Calculated properties

monoclinic PtHfSe4 (C2/m, #12), +3.6% equibiaxial strain in (100) by DFT-LDA -> calculated band gap Eg 0.00 eV